Calculated properties

We ran harmonic transition-state theory on optB88-vdW//rev-vdW-DF2 on CCHCHCHCC* → CCCHCHCC* + H* on Al/Ni-terminated NiAl(110) (remark: the same calculation in rev-vdW-DF2 missed its lab check on barriers) and found that its log10 of the forward rate constant in s⁻¹ (200 °C) is 2.9, its log10 of the forward rate constant in s⁻¹ (300 °C) is 4.7, its log10 of the forward rate constant in s⁻¹ (400 °C) is 6.0 and its log10 of the backward rate constant in s⁻¹ (300 °C, per site at unit coverages) is 5.1.
When CH₃CH(CH₃)OH_ads on cobalt (0001) is calculated with RPBE//rev-vdW-DF2 (remark: the same calculation in rev-vdW-DF2 missed its lab check), the adsorption energy (negative if bound) is 0.08 eV and the formation energy (against CH4(g), H2O(g) and H2(g)) is 2.67 eV.
We ran PBE0-D3(BJ)//ωB97X-D3(BJ) on gaseous Rh(MeCp) (remark: the singlet is spin-contaminated, so the true gap may be twice this) and found that its energy of the singlet relative to the triplet is 25.5 kJ/mol.
When a vacancy of N next to interstitial H in Si2N2O (Cmc21) (charge +1, spin 1/2, about C1 symmetry, nucleus: O with 2 Si at 1.59 to 1.64 Å, 4.62 Å from the atom with the most spin) is calculated with r²SCAN on HSE06 geometries (remark: this charge is never the stable one; in a test radical the isotropic part was over 25% off the all-electron value), the isotropic ¹⁷O hyperfine coupling a is -18.1 MHz and the axial ¹⁷O hyperfine coupling b (A∥ = a + 2b) is -6.12 MHz.
We ran harmonic transition-state theory on r²SCAN+rVV10//rev-vdW-DF2 on the cleavage of adsorbed SiI₃OCH(CH₂N(CH₃)₂)(CH₃) into surface-bound 1-dimethylamino-2-propoxide and SiI₃ on the silicon-terminated (111) face of NiSi₂ (dmap: 1-dimethylamino-2-propoxide) (remark: the same calculation in rev-vdW-DF2 missed its lab check on barriers; only an estimate, as no saddle converged) and found that its log10 of the forward rate constant in s⁻¹ (200 °C) is 9.9, its log10 of the forward rate constant in s⁻¹ (300 °C) is 10.5, its log10 of the forward rate constant in s⁻¹ (400 °C) is 10.9, its log10 of the backward rate constant in s⁻¹ (300 °C, per site at unit coverages) is 0.2 and its log10 of the reaction probability per collision from the gas (300 °C) is 0.0.
We ran DFT-LDA on TiO₂ (rutile phase, 8-f.u. supercell, 1 Ti replaced with Sn) ((110) epitaxial film at a biaxial misfit strain of -2%, C2/m phase) (remark: not checked against measurements) and found that its calculated band gap is 1.94 eV.
We ran r2SCAN meta-GGA on Ti-doped InGaZnO₄ (R3m, 11.1% of In sites substituted, 1.4×10²¹ cm⁻³) (gallium and zinc occupying different crystal layers, neutral dopant superlattice, r2SCAN cell parameters of the undoped host, SOC excluded) (remark: not checked against measurements; its carriers are neither clearly free nor bound) and found that its magnetic moment per dopant is 0.65 μB, its magnetic moment on Ti is 0.57 μB and its magnetic moment on Ti's neighbors is -0.04 μB.
We ran DD-PBE0 on HSE06 geometries on the complex formed by a Mg dopant on a Si site and an O vacancy defect (Mg_Si–Vac_O) in α-quartz SiO₂ (charge -1, spin 1/2, about C1 symmetry, nucleus: Si with 3 O at 1.61 to 1.62 Å, with the most spin) (remark: the isotropic part lacks core polarization) and found that its isotropic ²⁹Si hyperfine coupling a is -1010 MHz and its axial ²⁹Si hyperfine coupling b (A∥ = a + 2b) is -55.9 MHz.